DFT results

Calculations on [Fe(H2O)6]³⁺(aq) + C2H3N3(aq) ⇌ [Fe(C2H3N3)(H2O)5]³⁺(aq) + H2O (ligand, in any protonation state: 1,2,4-triazole) with r2SCAN-D4/SMD//B3LYP-D4 with 12 explicit outer waters (remark: the same calculation in ωB97M-V/SMD missed its lab check; the method's mean absolute error on like measurements is 1.9 log units) yield a log10 of the complex formation constant at 25 °C of 0.0.
Calculations on FC6H4NH2 adsorbed on OH-terminated amorphous SiO2 (4.1 OH nm⁻²) (lateral cell area: 1.45 nm²) with r2SCAN+rVV10 (remark: one patch of a glass that a learned potential made; the slab has a lower form) yield a shortest nitrogen–hydrogen distance, from the molecule to the surface of 1.61 Å, a shortest hydrogen–oxygen distance, from the molecule to the surface of 2.14 Å and a net charge of the adsorbed molecule by Bader charge analysis of 0.09 e.
Calculations on Si2H6(ads) → 2 SiH3(ads) on Mo(110) with 3.6 preadsorbed Br atoms per nm² (simulation cell of 1.12 nm² in the surface plane) with RPBE//rev-vdW-DF2 (remark: only an estimate, as no saddle converged; further bonds break past the saddle) yield a transition-state energy relative to the gas-phase reactant of -0.88 eV.
With transition-state theory on rev-vdW-DF2//r2SCAN+rVV10, we obtain for the reaction RuCp2 → C10H9Ru* + H* (by C-H scission; RuCp2 = bis(cyclopentadienyl)ruthenium) at a full inhibitor layer of butanethiol (bound by BuSH → C4H9S* + ½ H2; 6.1 per nm²), less one molecule per cell, on clean Cu(111) surface (at a gas pressure of 10 Pa, in a 1.48 nm² simulation cell) (remark: not checked against measurements; assumes that the H is carried off; with estimated vibrations) a lg(r_net / s⁻¹) per site, competing pathways excluded, T = 150 °C of -24.9, a lg(r_net / s⁻¹) per site, competing pathways excluded, T = 250 °C of -20.1 and a lg(r_net / s⁻¹) per site, competing pathways excluded, T = 350 °C of -16.8.
Calculations on an O atom (bonded to 1 In, 1 Ga and 1 Zn; 3.18 Å from the defect) at an O vacancy (charge 0; the missing O was bonded to 1 Ga and 2 Zn; nearest metals Ga at 1.4 Å, Zn at 1.6 Å, Zn at 2.4 Å, Zn at 3.2 Å and In at 3.5 Å) in low-density amorphous structure of InGaZnO4 at 5.24 grams per cubic centimetre with r2SCAN (remark: such values missed their lab check; a learned potential made the glass) yield a C_Q(¹⁷O) of 5.19 MHz and an electric field gradient asymmetry parameter of 0.27.
Calculations on oxygen vacancy near the interface of silicon (001) with Si4O5N2 (1.9 Å into the amorphous Si4O5N2 from interface 1, total charge 0, reaction: Si-Si + H2 → Si-H + H-Si) with r2SCAN (remark: one path at one site in one model; not checked against measurements) yield an energy of the initial state with respect to the neutral site plus free H2 of 0.37 eV, a transition-state energy relative to the isolated neutral site and gas-phase H2 of 2.14 eV and an energy change from the isolated neutral site and gaseous H2 to the final state of 0.02 eV.
With r2SCAN+rVV10, we obtain for a bilayer of GaSe-type In2SSe (Se-In-In-S from the bottom) on InSe in AbbA CbbC stacking (stacking notation starts at the bottom, capitals mark anions, common in-plane lattice imposed on the layers) (remark: not checked against measurements) an energy relative to AbbA BaaB stacking of 1.94 meV per unit cell, a spacing of the atomic planes bounding the van der Waals gap of 3.116 Å, a potential step ΔV (upper minus lower vacuum) of -174.8 mV, a wavenumber of the rigid-layer shear mode of 13.0 cm-1, an interlayer breathing mode frequency in the rigid-layer approximation of 22.5 cm-1 and an areal density of electrons transferred from the bottom to the top layer of 0.10 ×10¹² cm⁻².
Calculations on the Na + Co system (two neutral atoms in free space) (for the lowest-energy unrestricted determinant found) with scalar-relativistic r2SCAN yield a net number of unpaired electrons at 1.1 Å of 0.00, a net number of unpaired electrons at 1.2 Å of 0.00, a net number of unpaired electrons at 1.3 Å of 2, a net number of unpaired electrons at 1.4 Å of 2, a net number of unpaired electrons at 1.5 Å of 2 and a net number of unpaired electrons at 1.6 Å of 2.
With PBE0-D3(BJ)//ωB97X-D3(BJ), we obtain for the gas-phase reaction HfCpCl3 + Si(OH)3(Si(OH)3) → Hf(Si(OH)3)CpCl2 + SiCl(OH)3 (second reactant: a molecular model of an oxygen vacancy, which is an Si-Si bond; surface modeled: silica) (remark: not checked against measurements; the saddle lies below the separated products; another of the model's groups binds in the highest saddle, which may lie too low; a far lower saddle may exist) a ΔH‡(298 K) relative to separated reactants on the singlet surface of 39.1 kJ mol⁻¹.
With TASK on r2SCAN geometries, we obtain for P-substituted 4H-SiC (P63mc, dopant concentration 7.6×10²⁰ cm⁻³, 1.56% of Si positions) (dopants: neutral and periodic, site: quasi-cubic, neighbors: 4 C, lattice: undoped r2SCAN, site symmetry: 3m, SOC: off) (remark: not checked against measurements; another form is close in energy, and other methods may prefer it) a ratio of doped to pristine band group velocity at the Fermi level, with supercell folding corrected for of 0.96, a spectral weight of the band crossing EF after unfolding of 96 %, a proportion of the band's wavefunction weight on P sites at E = EF of 4.4 % and a projection of the pristine host band onto the atom the dopant replaces, at the Fermi surface of 0.9 %.
Calculations on the gas-phase reaction PtI3 → PtI2 + I with a collision-limit estimate on CCSD(T)//PBE0-D3(BJ) (remark: not checked against measurements; spin-orbit coupling is treated only roughly; a large T1 diagnostic; the program warned about an electronic state) yield a log10 of an upper bound on the high-pressure rate constant in s⁻¹ at 200 °C of -2.0, a log10 of an upper bound on the high-pressure rate constant in s⁻¹ at 300 °C of 0.9 and a log10 of an upper bound on the high-pressure rate constant in s⁻¹ at 400 °C of 3.0.
With r2SCAN+rVV10, we obtain for a 180° domain wall on the (010) plane of Pca2_1 ZrO2 (with the tetragonal pattern reversed and the polar layers shifted by half a cell, strained across the polar axis by 0% along a and +1.5% along b) (remark: not checked against measurements) a computed Eg (of a single domain, on the supercell's k-mesh) of 4.39 eV, a computed Eg (with the walls, on the supercell's k-mesh) of 3.86 eV, a valence band maximum referenced to the monodomain VBM of 0.34 eV and a CBM shift with respect to the single domain of -0.19 eV.
With binary-encounter-Bethe (BEB) theory on Hartree-Fock orbitals with an ωB97M-V threshold, we obtain for gaseous AuBr3 (name: gold tribromide) (remark: not checked against measurements; its ionization threshold is unsure; Hartree-Fock's electronic state may differ from DFT's) a σ_max (total electron-impact ionization) of 16.0 Å² and an electron energy at the ionization cross section maximum of 68 eV.
With r2SCAN+rVV10, we obtain for a substrate-free film with 6 layers of cations cut parallel to (001) from a theta-phase Al2O3 crystal (C2/m) (orientation referred to a 11.8 Å × 2.9 Å × 5.6 Å cell, 2×1 periodic cell, after adsorption of 2 HCl per 34 Å² on each face) (remark: not checked against measurements; sensitive to the arrangement of H; the k-mesh can miss a band edge) a mean IE of the two faces of 6.13 eV, an electron affinity χ (two-surface average) of 2.51 eV and a computed Eg (counting any surface states) of 3.62 eV.
With rev-vdW-DF2, we obtain for the reaction PF2* → PF* + F* on Al/Ni-terminated NiAl(110) a P-F separation at the saddle point for the dissociating bond of 1.72 Å, an imaginary frequency of the transition state (magnitude, rigid slab) of 60 cm-1, a net charge on the adsorbate at the saddle point (Bader partitioning) of -0.71 e and a zero-point vibrational energy correction to the forward reaction barrier of -0.01 eV.
With PW6B95-D3(BJ)//ωB97X-D3(BJ), we obtain for the gas-phase reaction HN(CH3)2 + cyclo[OSiH2OSiH2OSiH2OSiH2] → CH3N(CH3)SiH2OSiH2OSiH2OSiH2OH (second reactant: a molecular model of a siloxane ring of four Si; surface modeled: silica) (remark: not checked against measurements) a ΔH_rxn at 298 K of 34.7 kJ mol⁻¹.